With r²SCAN, we obtain for YNi$_2$P$_2$ (I4/mmm) an Y 4d PDOS per atom integrated over occupied states of 2.3, a band center ε_4d − E$_F$ of occupied Y states of -3.77 eV, a Ni 3d PDOS per atom integrated over occupied states of 8.9, a band center ε_3d − E$_F$ of occupied Ni states of -2.53 eV, a P 3p PDOS per atom integrated over occupied states of 3.7 and a band center ε_3p − E$_F$ of occupied P states of -5.35 eV.

Calculations on PuH$_2$Cl (R-3m) with r2SCAN+rVV10 yield a Pu 6d PDOS per atom integrated over occupied states of 2.0, a Pu 5f PDOS per atom integrated over occupied states of 5.3, a VBM-referenced center of mass of the occupied Pu 5f partial DOS of -0.79 eV, a H 1s PDOS per atom integrated over occupied states of 1.0, a VBM-referenced center of mass of the occupied H 1s partial DOS of -3.69 eV and a Cl 3p PDOS per atom integrated over occupied states of 5.2.

With r²SCAN, we obtain for Ca$_3$Ga$_5$ (Cmcm) a Ga 4s PDOS per atom integrated over occupied states of 1.2, a band center ε_4s − E$_F$ of occupied Ga states of -6.46 eV, a Ga 4p PDOS per atom integrated over occupied states of 2.6 and a band center ε_4p − E$_F$ of occupied Ga states of -2.59 eV.

Calculations on Sn$_3$Bi (P4/mmm) with r2SCAN+rVV10 yield a Sn 5s PDOS per atom integrated over occupied states of 1.6, a band center ε_5s − E$_F$ of occupied Sn states of -6.90 eV, a Sn 5p PDOS per atom integrated over occupied states of 2.4, a band center ε_5p − E$_F$ of occupied Sn states of -2.89 eV, a Bi 6s PDOS per atom integrated over occupied states of 1.8 and a band center ε_6s − E$_F$ of occupied Bi states of -10.92 eV.

With r²SCAN, we obtain for Y$_3$Mg$_3$RhCuAl (P-6) an Y 4d PDOS per atom integrated over occupied states of 2.3, a band center ε_4d − E$_F$ of occupied Y states of -1.76 eV, a Rh 4d PDOS per atom integrated over occupied states of 8.5, a band center ε_4d − E$_F$ of occupied Rh states of -2.45 eV, a Cu 3d PDOS per atom integrated over occupied states of 9.8 and a band center ε_3d − E$_F$ of occupied Cu states of -3.13 eV.

Calculations on Pd5Pt4Al4 (I4/m) with r²SCAN yield a Pd 4d PDOS per atom integrated over occupied states of 9.3, a band center ε_4d − E$_F$ of occupied Pd states of -3.36 eV, a Pt 5d PDOS per atom integrated over occupied states of 9.1, a band center ε_5d − E$_F$ of occupied Pt states of -3.41 eV, an Al 3p PDOS per atom integrated over occupied states of 2.1 and a band center ε_3p − E$_F$ of occupied Al states of -4.43 eV.

With r2SCAN+U, we obtain for Cs$_2$Fe$_2$O(PO$_4$)$_2$ (P-1) a Cs 5p PDOS per atom integrated over occupied states of 6.0, a VBM-referenced center of mass of the occupied Cs 5p partial DOS of -6.01 eV, a Fe 3d PDOS per atom integrated over occupied states of 5.7, a VBM-referenced center of mass of the occupied Fe 3d partial DOS of -5.02 eV, a P 3p PDOS per atom integrated over occupied states of 1.1 and a VBM-referenced center of mass of the occupied P 3p partial DOS of -4.83 eV.

With r2SCAN+rVV10, we obtain for Sc3SeI4Br3 (P3m1) a Sc 3d PDOS per atom integrated over occupied states of 1.6, a Se 4p PDOS per atom integrated over occupied states of 4.6, a VBM-referenced center of mass of the occupied Se 4p partial DOS of -1.61 eV, an I 5p PDOS per atom integrated over occupied states of 5.3, a VBM-referenced center of mass of the occupied I 5p partial DOS of -1.84 eV and a Br 4p PDOS per atom integrated over occupied states of 5.4.

Calculations on C$_{16}$H$_{18}$Br$_2$N$_2$NiO$_2$S$_4$ (P-1) with r2SCAN+rVV10 yield a Br 4p PDOS per atom integrated over occupied states of 4.9 and a VBM-referenced center of mass of the occupied Br 4p partial DOS of -3.80 eV.

With r²SCAN, we obtain for YHfSbO$_6$ (P-31c) an Y 4d PDOS per atom integrated over occupied states of 1.0, a VBM-referenced center of mass of the occupied Y 4d partial DOS of -2.42 eV, a Hf 5d PDOS per atom integrated over occupied states of 1.6, a VBM-referenced center of mass of the occupied Hf 5d partial DOS of -2.81 eV, a Sb 5s PDOS per atom integrated over occupied states of 0.7 and a VBM-referenced center of mass of the occupied Sb 5s partial DOS of -7.24 eV.

With r²SCAN, we obtain for Sr4GeBi (C2/c) a Ge 4s PDOS per atom integrated over occupied states of 1.8, a band center ε_4s − E$_F$ of occupied Ge states of -7.86 eV, a Ge 4p PDOS per atom integrated over occupied states of 4.1, a band center ε_4p − E$_F$ of occupied Ge states of -1.57 eV, a Bi 6s PDOS per atom integrated over occupied states of 1.9 and a band center ε_6s − E$_F$ of occupied Bi states of -10.89 eV.

Calculations on BaAlTaO$_5$ (C2/c) with r²SCAN yield an O 2p PDOS per atom integrated over occupied states of 5.1 and a VBM-referenced center of mass of the occupied O 2p partial DOS of -2.03 eV.

With r²SCAN, we obtain for LiPd$_2$Sn (Fm-3m) a Pd 4d PDOS per atom integrated over occupied states of 9.4, a band center ε_4d − E$_F$ of occupied Pd states of -3.23 eV, a Sn 5s PDOS per atom integrated over occupied states of 1.4, a band center ε_5s − E$_F$ of occupied Sn states of -8.22 eV, a Sn 5p PDOS per atom integrated over occupied states of 2.9 and a band center ε_5p − E$_F$ of occupied Sn states of -3.56 eV.

Calculations on Sr$_3$CuGa$_2$ (Pnma) with r²SCAN yield a Cu 3d PDOS per atom integrated over occupied states of 9.8, a band center ε_3d − E$_F$ of occupied Cu states of -3.02 eV, a Ga 4s PDOS per atom integrated over occupied states of 1.7, a band center ε_4s − E$_F$ of occupied Ga states of -5.84 eV, a Ga 4p PDOS per atom integrated over occupied states of 3.1 and a band center ε_4p − E$_F$ of occupied Ga states of -1.19 eV.

Calculations on Ni$_2$NbAl (Fm-3m) with r²SCAN yield a Ni 3d PDOS per atom integrated over occupied states of 8.8, a band center ε_3d − E$_F$ of occupied Ni states of -2.30 eV, a Nb 4d PDOS per atom integrated over occupied states of 4.4, a band center ε_4d − E$_F$ of occupied Nb states of -3.16 eV, an Al 3p PDOS per atom integrated over occupied states of 2.5 and a band center ε_3p − E$_F$ of occupied Al states of -3.66 eV.

With r²SCAN, we obtain for Na$_2$CeNpN$_4$ (P2/m) a Np 5f PDOS per atom integrated over occupied states of 3.8, a VBM-referenced center of mass of the occupied Np 5f partial DOS of -1.24 eV, a N 2p PDOS per atom integrated over occupied states of 3.8 and a VBM-referenced center of mass of the occupied N 2p partial DOS of -2.04 eV.

With r2SCAN+U, we obtain for alluaudite NaMnFe$_2$(PO$_4$)$_3$ an O 2p PDOS per atom integrated over occupied states of 5.1 and a VBM-referenced center of mass of the occupied O 2p partial DOS of -3.83 eV.

With r2SCAN+rVV10, we obtain for Ca2InBi2 (P63/mmc) an In 5s PDOS per atom integrated over occupied states of 1.4, a band center ε_5s − E$_F$ of occupied In states of -5.23 eV, an In 5p PDOS per atom integrated over occupied states of 2.1, a Bi 6s PDOS per atom integrated over occupied states of 1.8, a band center ε_6s − E$_F$ of occupied Bi states of -10.83 eV and a Bi 6p PDOS per atom integrated over occupied states of 4.2.

With r²SCAN, we obtain for Lu$_4$PdGa$_{12}$ (Im-3m) a Ga 4s PDOS per atom integrated over occupied states of 1.0, a band center ε_4s − E$_F$ of occupied Ga states of -6.62 eV, a Ga 4p PDOS per atom integrated over occupied states of 2.0 and a band center ε_4p − E$_F$ of occupied Ga states of -3.78 eV.

With r²SCAN, we obtain for Pr$_2$Hf$_2$O$_5$S$_2$ (I4/mmm) a S 3p PDOS per atom integrated over occupied states of 4.7 and a VBM-referenced center of mass of the occupied S 3p partial DOS of -1.46 eV.

With r2SCAN+rVV10, we obtain for TlYSnBr$_6$ (P-31c) a Sn 5p PDOS per atom integrated over occupied states of 1.4, a Br 4p PDOS per atom integrated over occupied states of 5.4 and a VBM-referenced center of mass of the occupied Br 4p partial DOS of -2.38 eV.

Calculations on RbKReBr$_6$ (P-31c) with r2SCAN+rVV10 yield a Br 4p PDOS per atom integrated over occupied states of 5.4 and a VBM-referenced center of mass of the occupied Br 4p partial DOS of -2.06 eV.

Calculations on LaVGe (P4/nmm) with r²SCAN yield a Ge 4s PDOS per atom integrated over occupied states of 1.4, a band center ε_4s − E$_F$ of occupied Ge states of -8.41 eV, a Ge 4p PDOS per atom integrated over occupied states of 3.1 and a band center ε_4p − E$_F$ of occupied Ge states of -2.30 eV.

With r2SCAN+rVV10, we obtain for C$_{12}$H$_{10}$N$_6$ (P-1) a C 2p PDOS per atom integrated over occupied states of 2.7, a VBM-referenced center of mass of the occupied C 2p partial DOS of -5.85 eV, a H 1s PDOS per atom integrated over occupied states of 0.7, a VBM-referenced center of mass of the occupied H 1s partial DOS of -6.93 eV, a N 2p PDOS per atom integrated over occupied states of 3.5 and a VBM-referenced center of mass of the occupied N 2p partial DOS of -4.95 eV.

With r2SCAN+U, we obtain for Ba$_2$NiWO$_6$ (barium nickel tungstate) (Fm-3m) a Ba 5p PDOS per atom integrated over occupied states of 5.9, a VBM-referenced center of mass of the occupied Ba 5p partial DOS of -10.13 eV, a Ni 3d PDOS per atom integrated over occupied states of 8.2, a VBM-referenced center of mass of the occupied Ni 3d partial DOS of -2.53 eV, a W 5d PDOS per atom integrated over occupied states of 3.1 and a VBM-referenced center of mass of the occupied W 5d partial DOS of -3.86 eV.

With r2SCAN+rVV10, we obtain for CaY$_6$Te$_8$ (Fm-3m) an Y 4d PDOS per atom integrated over occupied states of 2.2, a Te 5s PDOS per atom integrated over occupied states of 1.7, a band center ε_5s − E$_F$ of occupied Te states of -12.45 eV, a Te 5p PDOS per atom integrated over occupied states of 4.6 and a band center ε_5p − E$_F$ of occupied Te states of -4.09 eV.

Calculations on CdCl$_2$·H$_2$O (Cmcm) with r2SCAN+rVV10 yield a Cl 3p PDOS per atom integrated over occupied states of 5.6 and a VBM-referenced center of mass of the occupied Cl 3p partial DOS of -1.48 eV.

Calculations on SrIn$_4$Se$_7$ (Pmn2$_1$) with r2SCAN+rVV10 yield an In 5s PDOS per atom integrated over occupied states of 1.0, a VBM-referenced center of mass of the occupied In 5s partial DOS of -5.74 eV, an In 5p PDOS per atom integrated over occupied states of 1.6, a Se 4p PDOS per atom integrated over occupied states of 4.6 and a VBM-referenced center of mass of the occupied Se 4p partial DOS of -1.89 eV.

Calculations on monoclinic ErSe6Tb2Tl3 (C2/m, no. 12) with r2SCAN+rVV10 yield a Tl 6s PDOS per atom integrated over occupied states of 1.9, a VBM-referenced center of mass of the occupied Tl 6s partial DOS of -5.00 eV, a Tl 6p PDOS per atom integrated over occupied states of 0.9, a Tb 5d PDOS per atom integrated over occupied states of 1.8, an Er 5d PDOS per atom integrated over occupied states of 1.8 and a Se 4p PDOS per atom integrated over occupied states of 4.6.

With r²SCAN, we obtain for CsLiSeO$_4$ (P31c) a Cs 5p PDOS per atom integrated over occupied states of 6.0, a VBM-referenced center of mass of the occupied Cs 5p partial DOS of -5.57 eV, a Se 4p PDOS per atom integrated over occupied states of 1.4, a VBM-referenced center of mass of the occupied Se 4p partial DOS of -4.99 eV, an O 2p PDOS per atom integrated over occupied states of 5.0 and a VBM-referenced center of mass of the occupied O 2p partial DOS of -1.83 eV.

Calculations on Zr$_5$TiGa$_3$ (P6$_3$/mcm) with r²SCAN yield a Zr 4d PDOS per atom integrated over occupied states of 3.1, a band center ε_4d − E$_F$ of occupied Zr states of -1.52 eV, a Ti 3d PDOS per atom integrated over occupied states of 2.8, a band center ε_3d − E$_F$ of occupied Ti states of -1.29 eV, a Ga 4s PDOS per atom integrated over occupied states of 1.1 and a band center ε_4s − E$_F$ of occupied Ga states of -6.62 eV.

Calculations on SrAg2SiF8 (P2/m) with r²SCAN yield an Ag 4d PDOS per atom integrated over occupied states of 9.9, a VBM-referenced center of mass of the occupied Ag 4d partial DOS of -1.06 eV, a Si 3p PDOS per atom integrated over occupied states of 0.6, a VBM-referenced center of mass of the occupied Si 3p partial DOS of -6.97 eV, a F 2p PDOS per atom integrated over occupied states of 5.7 and a VBM-referenced center of mass of the occupied F 2p partial DOS of -4.37 eV.